Computed values

formula  symmetry  case  theory  remark  result
2H-tungsten diselenide  -  Re$_{W}$–P$_{Se}$ pair, 2H polytype, at the measured lattice, charge 0, Cs symmetry, local vibrational mode: the 3rd highest of 3  RPBE  -  harmonic frequency 324 cm^-1
bare Co(0001) surface  -  band of the skeletal bend at CH bonded to two C and Co (mixed with the Co-C stretch of CH bonded to two C and Co; the lower in wavenumber of 2 such; one mode per cell) at the reacting site after the step aniline → NHPh* + H* (aniline dissociates at a bond to H), 0.8 nm² supercell  GGA-PBEsol  such values missed their lab check in r2SCAN+rVV10; the product may have lower forms  harmonic vibrational frequency 519 cm^-1
a-Al$_2$O$_3$ surface at a coverage of 7.2 OH/nm²  -  band of the Al-O stretch of OH bonded to Al (one mode per cell) at the reacting site before the step O-H* + SiMe3(NMe2) → O-SiMe3* + HNMe2, 1.1 nm² supercell  r2SCAN+rVV10  such values missed their lab check in r2SCAN+rVV10; one small patch, and a learned potential made the glass  harmonic vibrational frequency 824 cm^-1; harmonic frequency with H replaced by D 808 cm^-1
a-SiO$_2$ surface at a coverage of 4.1 OH/nm²  -  band of the Si-O stretch of OH bonded to Si (mixed with the bend of OH bonded to Si; motion of the slab's own bonds; the lower in wavenumber of 2 such; one mode per cell) at the reacting site after the step O-H* + SiCl4 → O-SiCl3* + HCl, 1.5 nm² supercell  r2SCAN+rVV10  such values missed their lab check in r2SCAN+rVV10; one small patch, and a learned potential made the glass; the product may have lower forms  harmonic vibrational frequency 902 cm^-1
2H-molybdenum disulfide  -  Cl$_{S}$–C$_{S}$ pair, 2H polytype, at the measured lattice, charge 0, C3v symmetry, local vibrational mode: the 2nd highest of 2  RPBE  -  harmonic frequency 588 cm^-1
TiN(111), with a full layer of O in the places of the next N  -  band of the skeletal bend at Ti bonded to three N and three O (mixed with the motion of the slab's own bonds; 5 modes per cell), 0.9 nm² cell  rev-vdW-DF2  such values missed their lab check in r2SCAN+rVV10; an idealized termination; less sure, as it couples to atoms that were held  intensity-weighted band center in the harmonic approximation 319 cm^-1
2×1 reconstruction of clean Si$_{0.25}$Ge$_{0.75}$(001)  -  band of the antisymmetric deformation of CH3 bonded to Si (2 modes per cell) at the reacting site after the step SiH3CH3(g) → SiH2CH3* + H* (at the two atoms of one dimer (bare Si and bare Si)), 2.5 nm² supercell  r2SCAN+rVV10  the product may have lower forms  intensity-weighted band center in the harmonic approximation 1439 cm^-1; harmonic frequency with H replaced by D 1038 cm^-1
beta-gallium oxide  -  Si$_{Ga}$–Ca$_{Ga}$ pair, charge 0, at a 6-fold site of Ga and a 4-fold site of Ga, C1 symmetry, local vibrational mode: the 3rd highest of 4, mainly a stretch of O-Si  PBEsol at r2SCAN's lattice  its lab check passed, but had no case like this; may lie within the host's longitudinal optical band  harmonic frequency 830 cm^-1
CuAu-type In$_{0.5}$Ga$_{0.5}$As  -  Zn$_{Ga}$–Si$_{In}$ pair, In and Ga in alternate (001) planes (the real alloy is mostly random), charge 0, C1 symmetry, local vibrational mode: the 2nd highest of 3  RPBE at r2SCAN's lattice  -  harmonic vibrational frequency (64-site supercell, single k-point) 358 cm^-1
clean MgO(100) slab  -  band of the C-H stretch of CH3 bonded to N (the 2nd highest in wavenumber of 3 such; 2 modes per cell) at the reacting site after the step SiMe3(NMe2) → SiMe3* + NMe2*, 1.4 nm² supercell  rev-vdW-DF2  such values missed their lab check in r2SCAN+rVV10; the product may have lower forms  intensity-weighted band center in the harmonic approximation 2775 cm^-1
cubic Sc2O3  Ia-3  F on O's site next to interstitial H, charge -1, C1 symmetry, local vibrational mode: the 2nd highest of 3  HSE06 at r2SCAN's lattice  -  harmonic vibrational frequency (80-site supercell, single k-point) 1303 cm^-1
bare Rh(111) surface  -  band of the antisymmetric Mo-F stretch of F bonded to Mo and Rh (the lower in wavenumber of 2 such; one mode per cell) at the reacting site after the step MoF6 → MoF5* + F*, 1.0 nm² supercell  GGA-PBEsol  such values missed their lab check in r2SCAN+rVV10; the product may have lower forms  harmonic vibrational frequency 394 cm^-1
bare Mo(110)  -  gain peak (mostly the C-H stretch of CH3 bonded to N; the higher in wavenumber of 2 such) in the infrared difference spectrum (after less before, reacting groups only, field normal to the surface, 20 cm-1 line width) of the step SiMe3(NMe2) → SiMe3* + NMe2*, 1.1 nm² cell  r2SCAN+rVV10  such values missed their lab check in r2SCAN+rVV10; the product may have lower forms  harmonic vibrational frequency 2967 cm^-1
4H-silicon carbide  P6$_3$mc, no. 186  Si$_{C}$–Ga$_{Si}$ pair, 4H polytype, charge 0, Cs symmetry, local vibrational mode: the 2nd highest of 2, in a phonon gap  PBEsol at r2SCAN's lattice  its lab check passed, but had no case like this  harmonic frequency 638 cm^-1
bare Ru(0001) surface  -  band of the rock of CH3 bonded to N (mixed with the antisymmetric N-C stretch of CH3 bonded to N; the 2nd highest in wavenumber of 4 such; 10 modes per cell) at the reacting site after the step Hf(NMe2)4 → Hf(NMe2)3* + NMe2*, 1.0 nm² supercell  r2SCAN+rVV10  such values missed their lab check in r2SCAN+rVV10; the product may have lower forms  intensity-weighted band center in the harmonic approximation 1094 cm^-1; harmonic frequency with H replaced by D 859 cm^-1
clean, 2×1-reconstructed (001) face of silicon  -  band of the symmetric Si-Cl stretch of Cl bonded to Si (mixed with the Ge-Si stretch of Si bonded to three Cl and Ge; the higher in wavenumber of 2 such; one mode per cell) at the reacting site after the step SiHCl3(g) → SiCl3* + H* (at the two atoms of one dimer (bare Si and bare Ge)), 2.4 nm² supercell  r2SCAN+rVV10  the product may have lower forms  harmonic vibrational frequency 511 cm^-1; harmonic frequency with H replaced by D 511 cm^-1
gallium nitride  -  P$_{N}$–Be$_{Ga}$ pair, charge +1, C1 symmetry, local vibrational mode: the highest of 8  RPBE at r2SCAN's lattice  -  harmonic frequency 866 cm^-1
aluminum nitride  -  H$_{i}$–Ca$_{Al}$ pair, charge 0, Cs symmetry, local vibrational mode: the 3rd highest of 3, a bend or wag of H across its bond to N  HSE06 at r2SCAN's lattice  -  harmonic frequency 1013 cm^-1
amorphous InGaZnO4 with 6.9 OH per nm²  -  band of the rock of CH3 bonded to C (mixed with the O-C stretch of CH2 bonded to C and O; C-C stretch of CH3 bonded to C; the 2nd highest in wavenumber of 3 such; 3 modes per cell) at the reacting site after the step O-H* + Si(OEt)4 → O-Si(OEt)3* + EtOH, 1.2 nm² cell  rev-vdW-DF2  such values missed their lab check in r2SCAN+rVV10; one small patch, and a learned potential made the glass; the product may have lower forms  intensity-weighted band center in the harmonic approximation 1086 cm^-1
zinc-blende GaAs  F-43m  O on As's site next to Si on Ga's site, charge 0, Cs symmetry, local vibrational mode: the 3rd highest of 4  PBEsol at r2SCAN's lattice  -  harmonic vibrational frequency (64-site supercell, single k-point) 353 cm^-1
bixbyite indium oxide  -  Mo$_{In}$–Al$_{In}$ pair, charge +3, C1 symmetry, local vibrational mode: the 2nd highest of 3 found about its light atoms, mostly of atoms other than the defect's Al, in a phonon gap  PBEsol at r2SCAN's lattice  its lab check passed, but had no case like this; the structure may be metastable in r2SCAN; further local modes may be missing  harmonic frequency 271 cm^-1
fluorinated monoclinic HfO2(-111), with 18.3 F per nm²  -  band of the Hf-F stretch of F bonded to two Hf (mixed with the skeletal bend at Hf bonded to four F and three O; skeletal bend at Hf bonded to three F and four O; the lower in wavenumber of 2 such; 3 modes per cell), 1.3 nm² supercell  r2SCAN+rVV10  such values missed their lab check in r2SCAN+rVV10; less sure, as it couples to atoms that were held  intensity-weighted band center in the harmonic approximation 382 cm^-1
β-Si3N4(0001) with 6.0 NH2 and 6.0 NH per nm²  -  band of the antisymmetric N-H stretch of NH2 bonded to Si (one mode per cell) at the reacting site before the step N-H* + N-HfCl3* → (N)2HfCl2* + HCl (earlier: HfCl4 binds at N-H and loses Cl as HCl), 1.5 nm² cell  r2SCAN+rVV10  such values missed their lab check in r2SCAN+rVV10  harmonic vibrational frequency 3641 cm^-1; band position with Morse anharmonic correction 3484 cm^-1; harmonic frequency with H replaced by D 2685 cm^-1
bare Ir(111) surface  -  band of the symmetric Mo-O stretch of O bonded to Ir and Mo (one mode per cell) at the reacting site after the step MoO2Cl2 → MoO2Cl* + Cl*, 1.0 nm² supercell  rev-vdW-DF2  such values missed their lab check in r2SCAN+rVV10; the product may have lower forms  harmonic vibrational frequency 787 cm^-1